Computed values

InAl₃PSb₃ [R3m, #160]; OFR2; harmonic average of the effective mass of holes over crystal directions 0.206 m0
In₂AlAs₃ [C222₁, #20]; r²SCAN; harmonic average of the effective mass of holes over crystal directions 0.162 m0
Pb₃Bi₂Te₆ [R3̄m, #166]; rVV10; harmonic average of the effective mass of holes over crystal directions 0.128 m0; Hill shear modulus 21.59 GPa; Hill-averaged Young's modulus 54.24 GPa; elastic constant C11 69.18 GPa; elastic constant C12 18.62 GPa
KGaGeS₄ [I4̄, #82]; r²SCAN (remark: doubtful); harmonic average of the effective mass of holes over crystal directions 1.952 m0
PtS6F2 [C2/m]; HLE16; harmonic average of the effective mass of holes over crystal directions 1.796 m0
K₂PbSeTe [P2₁/m, #11]; TM; harmonic average of the effective mass of holes over crystal directions 0.640 m0
AlGeTe₃ [P3̄1m, #162]; r²SCAN+rVV10+SOC; harmonic average of the effective mass of holes over crystal directions 0.230 m0
CsTl₂NbTe₄ [I4̄2m, #121]; LDA (remark: doubtful); harmonic average of the effective mass of holes over crystal directions 0.516 m0